Computed values

Q: What does r2SCAN meta-GGA give for Sc2TaC2Br (P63/mmc)?
A: The G-modulus is 88 GPa and the tensile modulus is 217 GPa.

Task: estimate the r2SCAN+rVV10 result for the (001) surface of Ba5Hg3O (P4/nmm).
Answer: surface formation energy 0.35 J/m^2